Calculated properties

With r2SCAN, we obtain for Zn14Pd3Ba2 in R-3m, #166 a volume of 17.5 Å³/atom.